Zn4Cu intermetallic in I4/mmm
functional: WC
average DOS within approximately ±0.2 eV of the Fermi level: 0.270 states/eV per atom

Fe4Al3Ge in Im-3m
functional: DFT (PBEsol)
average DOS within approximately ±0.4 eV of the Fermi level: 1.036 states/eV per atom
spin polarisation in the vicinity of the Fermi level: -40.82 %
Voigt–Reuss–Hill shear modulus: 117.9 GPa
modulus of elasticity (Hill average): 296.3 GPa
maximum phonon frequency at Γ (simulation cell): 406.2 cm^-1
largest local magnetic moment (spin contribution): 0.447 μ_B

SrRh2B2N in I4/mmm, pressure: 10 GPa
functional: r2SCAN meta-GGA
cell volume per atom: 12.0 Å^3/atom

CaAuAg3 intermetallic in I4mm
functional: HSE06 hybrid DFT
remark: without LO-TO splitting
top zone-centre optical mode: 165 cm^-1

Rb2SnF2Cl4 in C2/m
functional: DFT (PBEsol)
remark: doubtful: two programs disagree under PBEsol; without LO-TO splitting
top zone-centre optical mode: 514 cm^-1

mercury oxide (HgO) in I4/m
functional: DFT (PBEsol)
remark: without LO-TO splitting
top zone-centre optical mode: 565 cm^-1

C in Fd-3m, -1.2% uniaxial strain along [111]
functional: DFT-LDA
total (electronic + ionic) dielectric constant: 5.8
experimental value: C (diamond, Fd-3m): static permittivity = 5.5 (undoped)

Ge7C in Amm2
functional: PET-MAD-S 1.6 (machine-learned potential)
E_f: 0.32 eV/atom

Heusler Co2MnSb in Fm-3m, pressure: 6 GPa
functional: DFT-LDA
remark: without LO-TO splitting
top zone-centre optical mode: 258 cm^-1

Al2STe2 in Imm2
functional: r²SCAN0
calculated energy gap: 4.13 eV

In5NP3As in Imm2, uniaxial strain ∥ [100]: -3%
functional: HISS+SOC
calculated minimum direct band gap: 0.676 eV
strain energy: 7.522 meV per atom
uniaxial stress σ (positive in tension): -3.527 GPa

alpha-Zn2V2O7 in C2/c
functional: DFT (PBEsol)
remark: without LO-TO splitting
top zone-centre optical mode: 964 cm^-1

infinite-layer SrCuO2 in P4/mmm, uniaxial strain ∥ [100]: +0.75%
functional: r2SCAN meta-GGA
average DOS within approximately ±0.2 eV of the Fermi level: 0.174 states/eV per atom
average vF: 6.905 10⁵ m/s
strain energy: 0.471 meV per atom
uniaxial stress σ (positive in tension): 1.511 GPa

copper aluminum selenide (CuAl2Se4) in I-42m
functional: PET-OMAD-S (machine-learned potential)
remark: without LO-TO splitting
top zone-centre optical mode: 388 cm^-1

Ag2SiTeO6 in R3
functional: HSE06 hybrid DFT
remark: doubtful: it includes the strain energy of another functional's geometry
E_f: -1.21 eV/atom

Rb2AuI in R-3m
functional: r2SCAN meta-GGA
remark: doubtful
harmonic mean of the directional hole effective masses: 4.349 m_e

iron tungsten boride (FeWB4) in Immm
functional: HSE06 hybrid DFT
remark: doubtful
cell volume per atom: 8.5 Å^3/atom

barium tantalum oxide (Ba2Ta2O7) in C2/m
functional: PET-OMAD-S (machine-learned potential)
frequency of the lowest Γ-point optical mode (negative values denote imaginary frequencies): 64.60 cm^-1

Hf2ZrSeS5 in Cm
functional: r2SCAN meta-GGA
S–neighbour distance averaged over the 3 closest atoms: 2.547 Å
Se–neighbour distance averaged over the 3 closest atoms: 2.670 Å

SrCaSn intermetallic in Pnma
functional: DFT (PBEsol)
maximum phonon frequency at Γ (simulation cell): 188.0 cm^-1

ZrAgZn2 in Fm-3m
functional: WC
average DOS within approximately ±0.2 eV of the Fermi level: 0.466 states/eV per atom
average vF: 4.952 10⁵ m/s

InAl2N3 in P3m1, +1% uniaxial strain along [0001]
functional: r2SCAN meta-GGA
remark: without LO-TO splitting
top zone-centre optical mode: 792 cm^-1

AlAsO4 in P2/c
functional: CHGNet 0.3.0 (machine-learned potential)
remark: without LO-TO splitting
top zone-centre optical mode: 777 cm^-1

tantalum niobium carbide (TaNb5C3) in R3
functional: PET-MAD-S 1.6 (machine-learned potential)
remark: without LO-TO splitting
top zone-centre optical mode: 627 cm^-1

MgGa2SiN4 in I-42m, (001) in-plane biaxial strain of +1.5%
functional: r2SCAN meta-GGA
ε⊥ (normal to the (001) plane): -1.974 %

calcium scandium tantalum oxide (Ca2ScTaO6) in Fm-3m
functional: DFT-LDA
remark: doubtful
harmonic mean of the directional hole effective masses: 1.223 m_e

aluminum selenide (Al2Se5) in I4/m, ε = +2% along [100], all other strain components zero
functional: HSE06 hybrid DFT
calculated minimum direct band gap: 2.473 eV

SrMgAu2In2 intermetallic in P-3m1
functional: r2SCAN meta-GGA
cell volume per atom: 24.3 Å^3/atom

InSbO3 in R3m, pressure: 3 GPa
functional: DFT (PBEsol)
remark: without LO-TO splitting
top zone-centre optical mode: 686 cm^-1

cesium rubidium aluminum fluoride (Cs2RbAlF6) in Fm-3m
functional: HSE06+BSE
Eb (lowest direct exciton): 1.454 eV
refractive index at 589 nm including excitonic effects: 1.532

strontium gallium oxide (SrGa2O4) in Fd-3m
functional: mTASK
electron effective mass: 0.36 m_e

AtBr3 in Cmc2_1
functional: rVV10
cell volume per atom: 35.4 Å^3/atom